Simulation summary

At the Boltzmann equation in the hybrid HSE06 level, HgFe2O4 [Fd-3m] (temperature: 300) (remark: without scattering by spins) shows a mean lattice thermal conductivity at 300 K by the Boltzmann equation in HSE06 of 3.86 W/(m K), a lattice thermal conductivity in its worst direction at 300 K by the Boltzmann equation in HSE06 of 3.86 W/(m K) and a ratio of the best direction's lattice thermal conductivity to the worst's at 300 K by the Boltzmann equation in HSE06 of 1.00.

According to r²SCAN+rVV10, ZnSiSb2 [I-42d] has a lattice thermal conductivity along a at 300 K by the Boltzmann equation in r2SCAN of 21.87 W/(m K), a lattice thermal conductivity along b at 300 K by the Boltzmann equation in r2SCAN of 21.87 W/(m K), a lattice thermal conductivity along c at 300 K by the Boltzmann equation in r2SCAN of 20.50 W/(m K), a free path beyond which half of the heat is carried at 300 K by the Boltzmann equation in r2SCAN of 441.0 nm, a mean lattice thermal conductivity with one isotope of each element at 300 K by the Boltzmann equation in r2SCAN of 21.97 W/(m K) and a share of the heat-carrying phonons' scattering that is by four-phonon collisions in r2SCAN with dispersion forces at 300 K of 14.8 %.